{"formula": "a-InGaZnO4 at a low density of 5.53 g/cm³", "case": "In atom (bonded to 6 O; 3.66 Å from the defect) at an O vacancy holding one H (charge +1; as H on metal; the missing O was bonded to 2 In and 1 Zn; nearest metals In at 1.9 Å, In at 2.0 Å, In at 3.2 Å, Zn at 3.4 Å and In at 3.4 Å)", "xc": "r2SCAN meta-GGA", "remark": "not checked against measurements; a learned potential made the glass; includes a lasting rearrangement of the glass; without the cell's charged background, about 0.2 eV higher per unit of positive charge; with the core hole its sign may differ", "initial-state In 1s binding-energy shift (relative to its element's mean in the defect-free film) [eV]": -0.64, "initial-state In 1s binding-energy shift (relative to the same atom without the defect) [eV]": -0.23}